Simulation summary

- pseudobrookite TiSc2O5: a search for surface states (r2SCAN) (remark: may differ on a face or cut of like energy) calculated combined extension of occupied and unoccupied surface states into the gap 0.26 eV, calculated intrusion of filled surface bands into the bulk gap 0.26 eV, calculated band gap narrowing due to unoccupied surface states 0.00 eV